crystal & space group & case & method & remark & result \\
\hline
MnSbTe & P3m1 & 2D form, 3 layers & HSE & - & DOS within ~0.2 eV of EF 0.400 states/eV per atom; spin polarization near EF -2.48 %; maximum local spin moment 3.895 Bohr magnetons \\
SrHgO2 & R-3m & neutral Hg vacancy (VHg), 28-atom cell, from the pure elements & PBEsol+D3(BJ) & doubtful: it includes the strain energy of another functional's geometry & E_f 4.22 eV \\